r2SCAN+rVV10 run on RbPbNpCl6 (P-31c) finished: site moments (Np) = 3.69 μB
r2SCAN run on TaVGaC (P63mc) finished: site moments (V) = 0.28 μB
r2SCAN+rVV10 run on GdAg3Cl6 (C2) finished: site moments (Gd) = 6.94 μB
r2SCAN run on Fe5As (Cmmm) finished: site moments (As) = -0.05 μB